DFT results

HfClI₃ (#186) / GW (G0W0 from r2SCAN) / computed band gap: 5.7 eV
ZrAl6 (Fm-3m) / MS2 / computed band gap: 0.0 eV
rock-salt CdTe (Fm-3m), +0.75% biaxial strain in the (111) plane / HSE06 / computed band gap: 0.0 eV [measured: unstrained CdTe (zinc blende, F-43m): band gap 1.47 eV (298 K)]
GdSc₂ZnN (#123), 10 GPa / LDA (VWN) / computed band gap: 0.0 eV
Co₅Pt₆ (#71) / HSEsol (remark: doubtful: it relaxed to a cell whose proportions differ from the given one's by over 8%) / computed band gap: 0.0 eV
rock-salt ScN (Fm-3m), +1.5% biaxial strain in the (110) plane, other dimensions held / TPSS / computed band gap: 0.0 eV [measured: unstrained ScN (Fm-3m): band gap 0.9 eV]
RbIBr2 (R-3m), +2.4% uniaxial strain along [0001] / r2SCAN / computed band gap: 2.2 eV
YSc₂In₂N₅ (#160), ε = +2.25% along [0001], all other strain components zero / r2SCAN / computed band gap: 1.5 eV